DFT results

DFT (r2SCAN) run on B11 AgTi finished: ab-plane electron-phonon resistivity at room temperature = 8.965 uOhm cm, c-axis electron-phonon resistivity at room temperature = 15.60 uOhm cm, total EPC strength λ = 0.169, mean free path of electrons at room temperature = 18.82 nm
DFT-PBEsol run on LaNaNbO6Sc [R3, no. 146] finished: orientationally averaged electronic relative permittivity ε_r,∞ = 4.416, long-wavelength index of refraction (isotropic average) = 2.101, optical birefringence (extraordinary minus ordinary) = -0.040
hybrid DFT (HSE06) run on SrPtGe2 [R-3m] finished: computed energy gap = 0.00 eV
DFT-PBEsol run on AuBaGe2Pt [I-4m2, no. 119] finished: computed energy gap = 0.00 eV
HSE03+SOC run on Al3Cu2Rh [P-3m1, no. 164] finished: mean atomic volume = 13.2 Å³/atom
DFT (r2SCAN) run on Al2As2InP [I-4m2, no. 119], under an applied pressure of 3 GPa finished: a-axis lattice constant = 4.011 angstrom, c-axis lattice parameter = 17.03 angstrom, density ρ = 4.237 g/cm³, mean nearest-neighbour (NN) spacing = 2.428 angstrom, d_min(As–first shell) = 2.422 angstrom, longest As bond length in the first coordination shell = 2.574 angstrom
hybrid DFT (HSE06) run on Cs4IP [R-3m, no. 166] finished: computed E_g^dir = 0.741 eV, directionally averaged hole effective mass (harmonic mean) = 2.290 m_0, shear modulus (VRH average) = 3.38 GPa, modulus of elasticity (Hill average) = 8.82 GPa, C11 = 12.62 GPa, C12 = 6.45 GPa
PET-OMat-S (machine-learned potential) run on HgPbSe2Te2Zn2 [Cm, no. 8] finished: bulk modulus K = 24 GPa